GGA-PBEsol predicts that Be substituting for Ga (site 8 of 8) in Ga2AsSb (Cm) (1 in 24) has a unit-cell parameter a of 13.73 Å, a lattice constant b of 4.139 Å, a length of lattice vector c of 14.37 Å, an average bond length at the dopant site (4 nearest neighbors) of 2.352 Å and a change in cell volume per atom of -1.652 %.